compound  space group  system  method  remark  result
Ta at the Ir/TiN coincidence phase boundary with (111) planes facing each other and N-terminated TiN  -  one impurity atom per 1.02 nm², near-coincidence match of 16:13 surface cells, in-plane rotation 13.9°, misfit accommodated by straining TiN 0.8% and 0.8%  RPBE  the same calculation in r2SCAN missed its lab check; an idealized interface, with no sites tried inside the TiN  ΔW_sep per solute atom (Rice-Wang), solute on the Ir fracture surface, negative for embrittlement 0.27 eV
amorphous SiO2 surface carrying 4.1 × 10¹⁴ OH/cm²  -  band of the symmetric C-H stretch of CH3 bonded to C (mixed with the antisymmetric C-H stretch of CH2 bonded to C and N; one mode per cell) at the reacting site after the step (O)2Hf(NEtMe)2* + H2O → (O)2Hf(NEtMe)(OH)* + HNEtMe (earlier: Hf(NEtMe)4 binds at O-H and loses NEtMe as HNEtMe, then the grafted group loses NEtMe as HNEtMe to another O-H), 1.5 nm² supercell  PBEsol  not checked against measurements; one small patch, and a learned potential made the glass; the product may have lower forms; rough, from few k-points  IR intensity per cell summed over both in-plane directions 7.7 km/mol
polar orthorhombic (Pca21) ZrO2 with Al on 3.12% of the cation sites and H on 1.56% of the anion sites  -  stress-free, one quasi-random Zr31AlO63H cell, single domain, axis 1 the long one and 3 along the polarization as counted from fluorite  r²SCAN+rVV10  -  clamped-ion piezoelectric stress constant e33 0.64 C m⁻²; e33^int -2.46 C m⁻²; clamped-ion elastic constant C33 420 GPa
clean Ru(0001) surface  -  band of the torsion of CH3 bonded to three Ru (one mode per cell) at the reacting site before the step Me* → CH2* + H* (earlier: Me is adsorbed alone), 1.0 nm² supercell  r²SCAN+rVV10  such values missed their lab check in r2SCAN+rVV10  harmonic vibrational frequency 487 cm⁻¹; harmonic frequency ω of the deuterated analog (D for H) 347 cm⁻¹
amorphous Ga-Zn oxide (Ga:Zn = 2:1)  -  Ga atom (neighbours O at 1.86, 1.90, 1.95 and 2.27 Å; H at 1.55 Å; nearest metal Ga at 2.86 Å; 1.55 Å from the defect) at an O vacancy holding one H (charge +1; as H on metal; the missing O was bonded to 2 Ga and 1 Zn; nearest metals Ga at 1.7 Å, Zn at 3.0 Å, Ga at 3.0 Å, Ga at 3.2 Å and Ga at 3.5 Å)  LAK on r²SCAN geometries  such values missed their lab check; a learned potential made the glass; includes a lasting rearrangement of the glass  ⁷¹Ga QCC (C_Q) -28.4 MHz; quadrupolar asymmetry 0.22
diamond-cubic Ge  Fd-3m  Sb on Ge's site next to Si on Ge's site, at the measured lattice, charge +1, C3v symmetry, atom: the defect's Si, with 3 Ge and 1 Sb as neighbours  r²SCAN  -  ω_E (stiffest axis, all other atoms clamped) 354 cm⁻¹; ν̃_E (intermediate-stiffness axis, all other atoms fixed) 354 cm⁻¹; single-atom vibrational frequency in the softest direction with all other atoms frozen 331 cm⁻¹
Ni2Al3  P-3m1  Ru migration by the vacancy mechanism, on Ni's site, paired with a vacancy of Ni  PBEsol on r²SCAN geometries  not checked against measurements; the whole cell distorts, so it may depend on the cell's size; activation energies built on it missed their lab check  barrier to migration parallel to the (001) plane 2.62 eV; E_m (3D), upper bound 2.67 eV; E_saddle,max (solute hops) − E_min (solute–vacancy pair) 2.62 eV
Al7BN8  Cm  Gd on Al's site, an ordered alloy, on the 4b site with 4 N neighbours at a mean 1.90 Å  DD-RSH-CAM  the carriers may be the host's own; a charge may not be stable; a further charge may be stable  lower end of the stable charge-state range -2 e
amorphous In-Ga-Zn oxide (In:Ga:Zn = 1:3:6)  -  Zn atom (bonded to 4 O; 2.61 Å from the defect) at an O vacancy with one H 2.9 Å away (charge -1; as H on metal; the missing O was bonded to 1 Ga and 2 Zn; the metals nearest to the vacant site are Ga at 1.5 Å, Zn at 1.7 Å, Zn at 1.8 Å, Zn at 2.7 Å and Ga at 3.3 Å)  HSE06 on r²SCAN geometries  such values missed their lab check; a learned potential made the glass; metals trap two of the electrons, and in HSE06 such forms are almost never as stable as charge +1  nuclear quadrupole coupling constant C_Q of ⁶⁷Zn 28.6 MHz
hydroxylated m-HfO2(-111) with 2.3 terminal and 2.3 bridging OH per nm²  -  reaction O-SiH3* + H2O → O-SiH2(OH)* + H2 (co-reactant's ligand exchange; following O-H* + SiH3(NiPr2) → O-SiH3* + HNiPr2; the grafted Si is bonded to two O of the surface), 1.31 nm² surface cell  r²SCAN+rVV10  -  ε_HOMO of the starting slab relative to the vacuum level -6.79 eV; lowest unoccupied orbital energy of the unreacted slab on the vacuum scale -2.40 eV; energy of the slab's highest occupied state with respect to vacuum after reaction and desorption of any gaseous byproduct -6.70 eV; slab LUMO energy relative to vacuum after the reaction step (any gaseous product removed) -2.17 eV
In-Ga-O in the amorphous phase (In:Ga at. ratio 1:5)  -  H atom (of a hydroxyl; nearest O at 0.964 and 2.70 Å; its O has Ga at 1.98 Å (which has 6 O), In at 2.23 Å (7 O)) at interstitial H (charge -1; as a hydroxyl; nearest metals Ga at 2.6 Å, In at 2.7 Å, Ga at 2.8 Å, Ga at 3.1 Å and Ga at 3.2 Å)  LAK on r²SCAN geometries  such values missed their lab check, which had only other elements; a learned potential made the glass; metals trap two of the electrons, and in HSE06 such forms are almost never as stable as charge +1; includes a lasting rearrangement of the glass  NQCC C_Q for ²H 0.310 MHz; quadrupolar asymmetry 0.05
wurtzite GaN alloyed with Sr and Sn at 16.7% and 16.7% of the cation sites, respectively  -  relaxed lattice parameters and positions (zero stress), one Ga32Sr8Sn8N48 SQS, no configurational averaging  r²SCAN+rVV10  this method missed its lab check; the gap is narrow, which makes responses unsure  high-frequency dielectric constant perpendicular to the c axis 6.39; high-frequency dielectric constant parallel to the c axis 6.53
amorphous In-Ga oxide (In:Ga = 1:1)  -  O atom (bonded to 2 In and 1 Ga at 1.88 to 2.17 Å), defect-free, quenched sample 8  r²SCAN with semicore states  such values missed their lab check; a learned potential made the glass  electric quadrupole coupling constant C_Q of the O-17 nucleus 5.63 MHz
hexagonal La2O3  P-3m1  Hf on La's site next to a vacancy of O, charge -2, spin 3/2, on the O site with 4 La at a mean 2.39 Å, about C3v symmetry, nucleus: La with 6 O at 2.39 to 2.97 Å, with the most spin, mean of 3 alike  HSE06  hardly checked against measurements for such a metal; the ground state is unsure; the orbital term is left out, and may be large; the isotropic part lacks core polarization  smallest-magnitude principal value of the ¹³⁹La hyperfine tensor 53.7 MHz; lanthanum-139 principal hyperfine constant A_2 (second largest in magnitude) 59.8 MHz; eigenvalue of the ¹³⁹La hyperfine interaction tensor with the largest absolute value 73.9 MHz
low-density a-InGaZnO4 model with ρ = 4.75 g·cm⁻³  -  O atom (of a hydroxyl; neighbours Zn at 1.91 Å (which has 3 O), Ga at 1.95 Å (4 O); H at 0.972 Å; 0.97 Å from the defect) at interstitial H (charge +1; as a hydroxyl; nearest metals Zn at 2.4 Å, Ga at 2.5 Å, Zn at 2.7 Å, Zn at 3.3 Å and Zn at 3.3 Å)  r²SCAN with half a core hole  such values missed their lab check; a learned potential made the glass; includes a lasting rearrangement of the glass  O K-edge XAS onset shift vs. the same atom in the defect-free structure 1.90 eV; O K-edge XAS centroid shift vs. the same atom in the defect-free structure 1.32 eV
the gas-phase protolysis Al(CH3CH(CH3)O)(CH3)2 + CH3CH2OH → Al(CH3CH(CH3)O)(CH3CH2O)(CH3) + CH4  -  -  PBE0-D3(BJ)//ωB97X-D3(BJ)  the same calculation in ωB97M-V missed its lab check on activation energies  H(TS) − H(separated reactants) at 298 K on the singlet (S = 0) surface -25.5 kJ/mol